DFT results

Mn2TiO4 [P4322], temperature: 300, mass of: Ti, mass: 200.0 / Boltzmann equation in r2SCAN+U, with Ti's mass set to 200 (remark: without scattering by spins) / lattice thermal conductivity along the b axis at 300 K (BTE, r2SCAN+U) with the atomic mass of one element modified: 5.46 W/mK / phonon thermal conductivity in the c direction at 300 K from the BTE with r2SCAN+U force constants and an artificial mass for one element: 5.98 W/mK
rhombohedral MgNi4O8 [R-3m], temperature: 300, mass of: O, mass: 48.0 / Boltzmann equation in r2SCAN+U, with O's mass set to 48 (remark: without scattering by spins) / lattice thermal conductivity along the b axis at 300 K (BTE, r2SCAN+U) with the atomic mass of one element modified: 27.49 W/mK / phonon thermal conductivity in the c direction at 300 K from the BTE with r2SCAN+U force constants and an artificial mass for one element: 6.53 W/mK
orthorhombic Gd2TiO5, temperature: 300, mass of: Gd, mass: 47.9 / Boltzmann equation in r2SCAN+U, with Gd's mass set to 47.9 (remark: without scattering by spins) / lattice thermal conductivity along the b axis at 300 K (BTE, r2SCAN+U) with the atomic mass of one element modified: 12.23 W/mK / phonon thermal conductivity in the c direction at 300 K from the BTE with r2SCAN+U force constants and an artificial mass for one element: 6.39 W/mK
triclinic ZnV4(PO4)6 [P-1], temperature: 300, mass of: Zn, mass: 7.0 / Boltzmann equation in r2SCAN+U, with Zn's mass set to 7 (remark: without scattering by spins) / lattice thermal conductivity along the b axis at 300 K (BTE, r2SCAN+U) with the atomic mass of one element modified: 1.60 W/mK / phonon thermal conductivity in the c direction at 300 K from the BTE with r2SCAN+U force constants and an artificial mass for one element: 1.72 W/mK
trigonal Ca2VO3 [P-3m1], temperature: 300, grain: 20, mass of: Ca, mass: 24.3 / Boltzmann equation in r2SCAN+U, with Ca's mass set to 24.3 (remark: without scattering by spins) / lattice thermal conductivity along the b axis at 300 K (BTE, r2SCAN+U) with the atomic mass of one element modified: 32.12 W/mK / phonon thermal conductivity in the c direction at 300 K from the BTE with r2SCAN+U force constants and an artificial mass for one element: 20.29 W/mK / average lattice thermal conductivity for a grain size of 20 nm at 300 K (BTE, r2SCAN+U, atomic mass of one element changed): 10.71 W/mK
trigonal ZrVCl6 [P-31c], temperature: 300, mass of: Zr, mass: 178.5 / Boltzmann equation in r2SCAN+U+rVV10, with Zr's mass set to 178.5 (remark: without scattering by spins) / lattice thermal conductivity along the b axis at 300 K (BTE, r2SCAN+U) with the atomic mass of one element modified: 2.46 W/mK / phonon thermal conductivity in the c direction at 300 K from the BTE with r2SCAN+U force constants and an artificial mass for one element: 0.66 W/mK
rhombohedral MnZrO3 [R3c], temperature: 300, mass of: Zr, mass: 47.9 / Boltzmann equation in r2SCAN+U, with Zr's mass set to 47.9 (remark: without scattering by spins) / lattice thermal conductivity along the b axis at 300 K (BTE, r2SCAN+U) with the atomic mass of one element modified: 6.77 W/mK / phonon thermal conductivity in the c direction at 300 K from the BTE with r2SCAN+U force constants and an artificial mass for one element: 7.51 W/mK
rhombohedral Dy3CrO6 [R-3], temperature: 300, grain: 50, mass of: Dy, mass: 40.0 / Boltzmann equation in r2SCAN+U, with Dy's mass set to 40 (remark: without scattering by spins) / lattice thermal conductivity along the b axis at 300 K (BTE, r2SCAN+U) with the atomic mass of one element modified: 17.51 W/mK / phonon thermal conductivity in the c direction at 300 K from the BTE with r2SCAN+U force constants and an artificial mass for one element: 15.14 W/mK / average lattice thermal conductivity for a grain size of 50 nm at 300 K (BTE, r2SCAN+U, atomic mass of one element changed): 7.86 W/mK
Al3CrO6 [R3], temperature: 300, mass of: Cr, mass: 27.0 / Boltzmann equation in r2SCAN+U, with Cr's mass set to 27 (remark: without scattering by spins) / lattice thermal conductivity along the b axis at 300 K (BTE, r2SCAN+U) with the atomic mass of one element modified: 31.35 W/mK / phonon thermal conductivity in the c direction at 300 K from the BTE with r2SCAN+U force constants and an artificial mass for one element: 32.58 W/mK
Ni2GeO4 [Fd-3m], temperature: 300, mass of: Ge, mass: 28.1 / Boltzmann equation in r2SCAN+U, with Ge's mass set to 28.1 (remark: without scattering by spins) / lattice thermal conductivity along the b axis at 300 K (BTE, r2SCAN+U) with the atomic mass of one element modified: 33.36 W/mK / phonon thermal conductivity in the c direction at 300 K from the BTE with r2SCAN+U force constants and an artificial mass for one element: 33.36 W/mK
NiGaW2O8 [Pc], temperature: 300, mass of: W, mass: 96.0 / Boltzmann equation in r2SCAN+U, with W's mass set to 96 (remark: without scattering by spins) / lattice thermal conductivity along the b axis at 300 K (BTE, r2SCAN+U) with the atomic mass of one element modified: 5.61 W/mK / phonon thermal conductivity in the c direction at 300 K from the BTE with r2SCAN+U force constants and an artificial mass for one element: 6.26 W/mK
CrHf2O6 [P-1], temperature: 300, mass of: Hf, mass: 91.2 / Boltzmann equation in r2SCAN+U, with Hf's mass set to 91.2 (remark: without scattering by spins) / lattice thermal conductivity along the b axis at 300 K (BTE, r2SCAN+U) with the atomic mass of one element modified: 11.32 W/mK / phonon thermal conductivity in the c direction at 300 K from the BTE with r2SCAN+U force constants and an artificial mass for one element: 12.44 W/mK